First-principles data

| formula | theory | remark | reaction energy (each species adsorbed separately) [eV] |
|---|---|---|---|
| c-[CCH(O)CH₂CH₂CCHCH₂CH]* → CCHCH₂CHCCH₂CH₂CHO* on Ru(0001) | r2SCAN+rVV10//rev-vdW-DF2 | not checked against measurements | -0.80 |